Computed values

- amorphous Ga-Zn-O with Ga:Zn = 1:1, O atom (bonded to 1 Ga and 3 Zn; 3.44 Å from the defect) at interstitial H (charge -1; as a hydroxyl; nearest metals Zn at 2.5 Å, Ga at 2.6 Å, Ga at 2.6 Å, Zn at 2.7 Å and Zn at 2.9 Å): LAK on r2SCAN geometries (remark: such values missed their lab check; a learned potential made the glass; metals trap two of the electrons) ¹⁷O quadrupole coupling constant (C_Q) -2.66 MHz
- a-In–Ga–Zn–O with cation ratio In:Ga:Zn = 1:4:1, O atom (bonded to 2 Ga and 1 Zn; 2.98 Å from the defect) (the higher in coupling of 2 such) at an O vacancy holding one H (charge +1; as H on metal; the missing O was bonded to 2 Ga and 1 Zn; nearest metals Ga at 1.9 Å, Ga at 1.9 Å, Zn at 2.3 Å, Zn at 3.6 Å and Zn at 3.7 Å): r2SCAN (remark: such values missed their lab check; a learned potential made the glass) ¹⁷O quadrupole coupling constant (C_Q) 6.17 MHz, η_Q 0.72
- amorphous Ga-Zn-O with Ga:Zn = 2:1, O atom (bonded to 2 Ga and 1 Zn; 2.48 Å from the defect) at an O vacancy holding two H (charge +2; as one H on metal and a hydroxyl; the missing O was bonded to 2 Ga and 1 Zn; nearest metals Ga at 1.7 Å, Zn at 2.0 Å, Ga at 2.5 Å, Zn at 2.9 Å and Ga at 3.1 Å): LAK on r2SCAN geometries (remark: such values missed their lab check; a learned potential made the glass; includes a lasting rearrangement of the glass) ¹⁷O quadrupole coupling constant (C_Q) 5.26 MHz
- amorphous In-Ga-Zn oxide (In:Ga:Zn = 3:1:1), O atom (bonded to 2 In, 1 Ga and 1 Zn at 1.90 to 2.33 Å), defect-free, quenched sample 8: LAK on r2SCAN geometries (remark: such values missed their lab check; a learned potential made the glass) ¹⁷O quadrupole coupling constant (C_Q) 2.77 MHz
- amorphous Ga-Zn-O with Ga:Zn = 5:1, O atom (bonded to 3 Ga and 1 Zn at 1.90 to 2.13 Å), defect-free, quenched sample 7: r2SCAN with semicore states (remark: such values missed their lab check; a learned potential made the glass; the sign means little, as η is near 1) ¹⁷O quadrupole coupling constant (C_Q) -2.29 MHz
- amorphous In-Ga-O with In:Ga = 2:1, O atom (bonded to 2 In and 1 Ga; 2.95 Å from the defect) at an O vacancy (charge 0; the missing O was bonded to 2 In and 2 Ga; nearest metals In at 1.7 Å, Ga at 1.7 Å, In at 2.1 Å, Ga at 2.9 Å and Ga at 3.6 Å): r2SCAN (remark: such values missed their lab check; a learned potential made the glass; includes a lasting rearrangement of the glass) ¹⁷O quadrupole coupling constant (C_Q) 5.11 MHz, η_Q 0.07
- amorphous In-Ga-Zn oxide (In:Ga:Zn = 10:1:1), O atom (bonded to 3 In; 3.73 Å from the defect) at an O vacancy (charge +2; the missing O was bonded to 4 In; nearest metals In at 2.1 Å, In at 2.4 Å, In at 2.4 Å, In at 2.7 Å and In at 3.6 Å): HSE06 on r2SCAN geometries (remark: such values missed their lab check; a learned potential made the glass) ¹⁷O quadrupole coupling constant (C_Q) 6.02 MHz
- amorphous In-Zn oxide (In:Zn = 5:1), O atom (bonded to 3 In and 1 Zn; 2.65 Å from the defect) at interstitial H (charge -1; as a hydroxyl; nearest metals Zn at 2.5 Å, In at 2.6 Å, In at 2.9 Å, In at 2.9 Å and In at 3.0 Å): r2SCAN (remark: such values missed their lab check; a learned potential made the glass; it may ionize in a larger cell; metals trap two of the electrons, and in HSE06 such forms are almost never as stable as charge +1) ¹⁷O quadrupole coupling constant (C_Q) 2.92 MHz, η_Q 0.54
- a-InGaZnO4 cooled at a rate of 3 × 10¹² K/s, O atom (bonded to 2 In and 2 Ga; to 2 In and 1 Ga without the defect; 3.41 Å from the defect) at an O vacancy with one H 4.4 Å away (charge +1; as H on metal; the missing O was bonded to 2 Ga and 1 Zn; the metals nearest to the vacant site are Ga at 1.8 Å, Ga at 2.0 Å, Zn at 2.7 Å, Zn at 2.9 Å and Zn at 3.2 Å): LAK on r2SCAN geometries (remark: such values missed their lab check; a learned potential made the glass) ¹⁷O quadrupole coupling constant (C_Q) -2.26 MHz
- amorphous In-Ga-Zn oxide (In:Ga:Zn = 3:2:1), O atom (bonded to 2 In, 1 Ga and 1 Zn; 3.60 Å from the defect) at an O vacancy holding one H (charge -1; as H on metal; the missing O was bonded to 2 In and 2 Ga; nearest metals Ga at 1.6 Å, Ga at 1.7 Å, In at 2.5 Å, In at 2.9 Å and In at 3.5 Å): HSE06 on r2SCAN geometries (remark: such values missed their lab check; a learned potential made the glass; metals trap two of the electrons, and in HSE06 such forms are almost never as stable as charge +1; includes a lasting rearrangement of the glass) ¹⁷O quadrupole coupling constant (C_Q) 2.31 MHz
- amorphous In-Ga-O with In:Ga = 3:1, O atom (bonded to 2 In and 2 Ga at 1.93 to 2.47 Å), defect-free, quenched sample 7: LAK on r2SCAN geometries (remark: such values missed their lab check; a learned potential made the glass) ¹⁷O quadrupole coupling constant (C_Q) -2.29 MHz
- amorphous In-Ga-O with In:Ga = 1:5, O atom (bonded to 3 Ga; 2.66 Å from the defect) at an O vacancy holding one H (charge -1; as H on metal; the missing O was bonded to 1 In and 2 Ga; nearest metals Ga at 1.4 Å, Ga at 1.6 Å, In at 2.4 Å, Ga at 2.8 Å and Ga at 3.4 Å): LAK on r2SCAN geometries (remark: such values missed their lab check; a learned potential made the glass; metals trap two of the electrons, and in HSE06 such forms are almost never as stable as charge +1) ¹⁷O quadrupole coupling constant (C_Q) 5.18 MHz
- a-In–Ga–Zn–O with cation ratio In:Ga:Zn = 2:1:3, O atom (bonded to 3 In and 1 Zn at 2.00 to 2.59 Å), defect-free, quenched sample 6: LAK on r2SCAN geometries (remark: such values missed their lab check; a learned potential made the glass; the sign means little, as η is near 1) ¹⁷O quadrupole coupling constant (C_Q) -2.81 MHz
- amorphous In-Zn-O with In:Zn = 1:2, O atom (bonded to 2 In and 1 Zn; to 2 In and 2 Zn without the defect; 3.07 Å from the defect) at an O vacancy (charge 0; the missing O was bonded to 2 In and 2 Zn; nearest metals In at 1.5 Å, Zn at 1.9 Å, Zn at 2.4 Å, In at 2.5 Å and Zn at 2.9 Å): r2SCAN (remark: such values missed their lab check; a learned potential made the glass; includes a lasting rearrangement of the glass) ¹⁷O quadrupole coupling constant (C_Q) 3.69 MHz, η_Q 0.34
- a-In–Ga–Zn–O with cation ratio In:Ga:Zn = 2:3:1, O atom (bonded to 1 In and 2 Ga; 3.26 Å from the defect) at an O vacancy (charge +2; the missing O was bonded to 1 In and 2 Ga; nearest metals Ga at 2.3 Å, Ga at 2.4 Å, In at 2.6 Å, Zn at 2.8 Å and Ga at 3.1 Å): HSE06 on r2SCAN geometries (remark: such values missed their lab check; a learned potential made the glass; includes a lasting rearrangement of the glass) ¹⁷O quadrupole coupling constant (C_Q) 4.34 MHz
- a-In–Ga–Zn–O with cation ratio In:Ga:Zn = 5:1:6, O atom (bonded to 2 In, 1 Ga and 1 Zn; 2.94 Å from the defect) at interstitial H (charge +1; as a hydroxyl; nearest metals In at 2.5 Å, In at 2.6 Å, In at 2.7 Å, Ga at 2.7 Å and Zn at 3.0 Å): r2SCAN (remark: such values missed their lab check; a learned potential made the glass; the sign means little, as η is near 1) ¹⁷O quadrupole coupling constant (C_Q) 2.75 MHz, η_Q 0.98
- amorphous In-Ga-O with In:Ga = 1:2, O atom (bonded to 2 In and 1 Ga; 2.72 Å from the defect) at an O vacancy holding one H (charge -1; as H on metal; the missing O was bonded to 2 Ga; nearest metals Ga at 1.4 Å, Ga at 1.7 Å, Ga at 2.6 Å, In at 2.9 Å and In at 3.5 Å): r2SCAN (remark: such values missed their lab check; a learned potential made the glass; metals trap two of the electrons, and in HSE06 such forms are almost never as stable as charge +1) ¹⁷O quadrupole coupling constant (C_Q) 5.26 MHz, η_Q 0.39
- amorphous In2O3, O atom (bonded to 4 In; 3.10 Å from the defect) at an O vacancy holding one H (charge +1; as H on metal; the missing O was bonded to 4 In; nearest metals In at 2.0 Å, In at 2.1 Å, In at 2.2 Å, In at 2.9 Å and In at 3.5 Å): r2SCAN (remark: such values missed their lab check; a learned potential made the glass) ¹⁷O quadrupole coupling constant (C_Q) 3.07 MHz, η_Q 0.51
- amorphous In-Zn-O with In:Zn = 2:1, O atom (bonded to 2 In and 2 Zn; 2.98 Å from the defect) at interstitial H (charge -1; as a hydroxyl; nearest metals Zn at 2.3 Å, In at 2.5 Å, In at 2.7 Å, In at 2.8 Å and In at 2.9 Å): r2SCAN (remark: such values missed their lab check; a learned potential made the glass; it may ionize in a larger cell; metals trap two of the electrons, and in HSE06 such forms are almost never as stable as charge +1) ¹⁷O quadrupole coupling constant (C_Q) -1.37 MHz, η_Q 0.77